Calculated properties

Calculations on Zr on Al's site next to interstitial N in wurtzite AlN in P63mc (charge +1, spin 1/2, about C1 symmetry, nucleus: N with 4 Al at 1.86 to 1.91 Å, 2.79 Å from the atom with the most spin) with DFT-HSE06 yield an isotropic ¹⁴N hfcc of 6.42 MHz, an axial part b of the ¹⁴N hyperfine interaction (A∥ = a$_{iso}$ + 2b) of 1.73 MHz, a ¹⁴N NQCC of -0.45 MHz, a quadrupole asymmetry parameter of 0.79, a Voronoi atomic spin population ρ of 0.031 electrons and a local s-channel spin population (PAW-sphere projection) of 0.003 electrons.